Simulation summary

[r2SCAN] Heusler Ni2ZrAl (111), outermost layer Zr, subsurface Ni: electron work function = 2.59 eV
[r2SCAN with HSE06 band edges] scandium tellurate (P4_2/mnm, no. 136), H interstitial: charge-state transition level (+1/−1) referenced to the VBM = 3.04 eV, charge-state transition level (+1/−1) under the CBM = 1.30 eV
[r2SCAN] Ba1 O7 Sr1 Ta2 (011) (Immm, no. 71), outermost layer half a layer of Sr, subsurface 2 O, from the bulk band edges: conduction band minimum below the vacuum level = 3.30 eV
[r2SCAN] Al1 C1 Mo2 (R3m, no. 160): enthalpy of formation = -0.16 eV/atom
[r2SCAN] wurtzite zinc monoxide (P6_3mc, no. 186), migration of the Hf interstitial, charge state +4: E_m in the (0 0 1) plane = 1.87 eV, upper bound for the barrier height of long-range 3-D migration = 2.24 eV
[r2SCAN] Ag2 Ba2 Co1 O2 Se2 (001) (I4/mmm, no. 139), outermost layer half a layer of Ag, subsurface Se: vertical relaxation of surface silver (negative towards the centre of the slab) = -0.57 Å
[HSE06] double perovskite Ca2ScSbO6 (001), outermost layer 2 O, subsurface ScSb, from the bulk band edges: conduction band minimum below the vacuum level = 1.48 eV
[HSE06] Na1 S2 Tm1 (0001) (R-3m, no. 166), outermost layer half a layer of Na, subsurface S, from the bulk band edges (remark: 4f levels left out): E_vac − E_VBM = 3.63 eV